DFT results

According to rev-vdW-DF2, the reaction MoCp2Cl2* + Al* → MoCp2Cl* + AlCl* on Mo(110) (remark: this method puts whole depositions too far uphill) has a ΔE of reaction with adsorbates at infinite separation of -2.93 eV. At the r2SCAN+rVV10//rev-vdW-DF2 level, the reaction Ru(C2H5)Cp(CO)* → Ru(C2H5)(Cp)* + CO* on Ru(10-11) (remark: this method puts whole depositions too far uphill; a bond is so stretched that an adsorbate may be little more than its pieces) shows a ΔE of reaction with adsorbates at infinite separation of 0.05 eV. According to r2SCAN+rVV10//rev-vdW-DF2, the reaction cyclo[C(CH3)(SiH2)CHCHCHCH]* → (MeCp)* + SiH2* on Sc/Si-terminated ScSi(010) (axes c < a < b) (remark: not checked against measurements; the program warned about an electronic state) has a ΔE of reaction with adsorbates at infinite separation of -1.33 eV. At the RPBE//rev-vdW-DF2 level, *CoCl₂ + *Zn → *CoCl + *ZnCl on Co(0001) (remark: this method puts whole depositions too far uphill) shows a ΔE of reaction with adsorbates at infinite separation of -0.36 eV. According to r2SCAN+rVV10//rev-vdW-DF2, the elementary step *SiI₃N(C(CH₃)(NCH₃))(CH₃) → *SiI₂N(C(CH₃)(NCH₃))(CH₃) + *I over CoSi₂(111) (Si-terminated) (remark: not checked against measurements; a lower, chelated state may have been missed) has a ΔE of reaction with adsorbates at infinite separation of -2.47 eV. According to optB88-vdW//r2SCAN+rVV10, the reaction [C5H4N]* + Hf(MeCp)2Me(OMe) → Me* + [C5H4N]Hf(MeCp)2(OMe)* (Hf(MeCp)2Me(OMe) = methoxo(methyl)bis(methylcyclopentadienyl)hafnium) at a full inhibitor layer of pyridine (bound by pyridine → C5H4N* + ½ H2; 4.7 per nm²), less one molecule per cell, on bare W(110) surface (lateral cell area: 1.48 nm²) (remark: not checked against measurements) has a ΔE, separated reactants → adsorbed products of -0.03 eV. At the r2SCAN+rVV10//rev-vdW-DF2 level, scission of surface-bound IrH(PF₃)₃ into surface-bound IrH(PF₃)₂ and PF₃ on Ir(111) (remark: this method puts whole depositions too far uphill) shows a ΔE of reaction with adsorbates at infinite separation of -0.61 eV. At the RPBE//rev-vdW-DF2 level, the loss of one O atom from adsorbed HCOO to the Rh(111) surface, leaving HCO* and O* (remark: not checked against measurements) shows a ΔE of reaction with adsorbates at infinite separation of 0.52 eV. According to rev-vdW-DF2//r2SCAN+rVV10, the reaction GeH3* → GeH2* + H* (decomposition of an adsorbed fragment; the group's H moves to a surface Si atom that is two bonds from its site, and its Ge atom bonds to a surface Si atom that is bonded to its site) at the two atoms of one dimer (Si-GeH3 and Si-H) on otherwise clean Si(001)-2×1 with an in-plane strain of +3.0% (2.51 nm² slab cell) (remark: not checked against measurements; a bare dimer is flat rather than buckled in some state; on this stretched face a flat dimer may be lower) has a ΔE to the best-site product found of -0.85 eV. At the rev-vdW-DF2 level, CHCCHCHCC* decomposition to CHCCH* + CHCC* on an Si-terminated IrSi(011) slab with axes labelled so that b < a < c (remark: not checked against measurements) shows a ΔE of reaction with adsorbates at infinite separation of 0.77 eV. At the ωB97M-V//r2SCAN+rVV10 level, the reaction N-H* + TiBr4 → N-TiBr3* + HBr on amorphous Si₃N₄ film surface with NH₂ and NH site densities of 4.3 and 4.3 nm⁻², respectively (lateral cell area: 1.16 nm²) (remark: not checked against measurements; its edge-sharing tetrahedra may be unusually reactive; one patch of a glass that a learned potential made; the slab has a lower form) shows a ΔE_rxn (separated reactants → separated products) of -0.53 eV. At the r2SCAN+rVV10 level, the reaction O-H* + Ru(EtCp)2 → O-Ru(EtCp)* + EtCpH (Ru(EtCp)2 = bis(ethylcyclopentadienyl)ruthenium) at a full inhibitor layer of butanoic acid (bound by nPrCOOH + OH* → C4H7O2* + H2O; 3.4 per nm²), less one molecule per cell, on amorphous SiO2 with 4.1 OH per nm² (1.45 nm² cell) (remark: not checked against measurements; one patch of a glass that a learned potential made; the separated products may be too high; the slab has a lower form) shows a ΔE_rxn (separated reactants → separated products) of 1.66 eV. At the rev-vdW-DF2 level, the reaction AlH2(Cp)* → AlH(Cp)* + H* on Al-terminated Al3Ti(110) (remark: this method puts whole depositions too far uphill) shows a ΔE of reaction with adsorbates at infinite separation of 0.13 eV. At the rev-vdW-DF2 level, the reaction C6H6* → cyclo[CCHCHCHCHCH]* + H* on Si-terminated hexagonal MoSi2(10-11) (remark: not checked against measurements) shows a ΔE of reaction with adsorbates at infinite separation of -0.26 eV. At the rev-vdW-DF2 level, the reaction P2* → 2 P* on Si-terminated MnP-type RhSi(011) (axes b < a < c) (remark: not checked against measurements) shows a ΔE of reaction with adsorbates at infinite separation of -0.11 eV. At the rev-vdW-DF2 level, SiI₄* → SiI₃* + I* on Co/Si-terminated CoSi(100) (remark: not checked against measurements; an adsorbate has partly split) shows a ΔE of reaction with adsorbates at infinite separation of -0.12 eV.